Calculated properties

formula	symmetry	system	method	remark	formation energy [eV]
AlKS2	C2, No. 5	neutral K self-interstitial (K(i)), 32-atom supercell, referenced to the pure elements	rMS-RPBEl	doubtful: it includes the strain energy of another functional's geometry	1.14
CdKCO3F	P-6c2, No. 188	neutral vacancy on the O sublattice (VO), 42-atom supercell, referenced to the pure elements	DFT-HSE06	doubtful: it includes the strain energy of another functional's geometry	4.13
InPd3Nb12	Pmmm, No. 47	neutral vacancy on the Pd sublattice (VPd) (site 1 of 2), 32-atom supercell, referenced to the pure elements	DFT-r2SCAN	-	3.85
Zr4C3Si	P6_3/mmc, No. 194	neutral C self-interstitial (C(i)), 64-atom supercell, referenced to the pure elements	DFT-HSE06	doubtful: it includes the strain energy of another functional's geometry	1.14
IrSc6O12	R-3, No. 148	neutral Ir self-interstitial (Ir(i)), 38-atom supercell, referenced to the pure elements	PET-OMat-S (machine-learned potential)	-	1.86
YNbO4 (yttrium orthoniobate)	P2/c, No. 13	neutral Nb-on-Y antisite (NbY), 24-atom supercell, referenced to the pure elements	DFT-PBEsol	-	5.31
Au4V	Fmmm, No. 69	neutral H at an interstitial site (H(i)), supercell size: 30 atoms, chemical potential limit: V-rich	DFT (LDA)	doubtful: it includes the strain energy of another functional's geometry	0.24
Pb2SrCs2Se4	C2/m, No. 12	neutral vacancy on the Se sublattice (VSe) (7-fold site), 27-atom supercell, referenced to the pure elements	DFT-PBEsol	-	2.37
Al5In2Sb7	I-4m2, No. 119	neutral Sb-on-In antisite (SbIn), 28-atom supercell, referenced to the pure elements	DFT-PBEsol	-	1.52
BiAuSr	P6_3/mmc, No. 194	neutral vacancy on the Sr sublattice (VSr), 24-atom supercell, referenced to the pure elements	DFT-HSE06	doubtful: it includes the strain energy of another functional's geometry	3.39
Mg3Cd2Zn3O8	Cm	neutral Zn vacancy (site 3 of 3), 32-atom cell, from the pure elements	PET-OMat-S (machine-learned potential)	-	5.71
Mo2W4VTa	P-4m2, No. 115	neutral W-on-Mo antisite (W(Mo)), 32-atom supercell, referenced to the pure elements	DFT-HSE06	doubtful: it includes the strain energy of another functional's geometry	0.07
Zn3MgSeTe3	Cm, No. 8	neutral Mg self-interstitial (Mg(i)), 32-atom supercell, referenced to the pure elements	BLYP	doubtful: it includes the strain energy of another functional's geometry	0.67
Cu7Ni2	P-31m, No. 162	neutral vacancy on the Cu sublattice (VCu) (next to 10 Cu and 2 Ni), supercell size: 27 atoms, chemical potential limit: Ni-rich	r2SCAN+rVV10	-	1.37
GaSc5Y2N8	C222, No. 21	neutral vacancy on the Sc sublattice (VSc) (site 1 of 4), 32-atom supercell, referenced to the pure elements	r2SCAN+D3(BJ)	-	9.20
MoNb4CN4	P3m1, No. 156	neutral vacancy on the Nb sublattice (VNb) (site 1 of 4), 40-atom supercell, referenced to the pure elements	DFT-PBEsol	-	4.33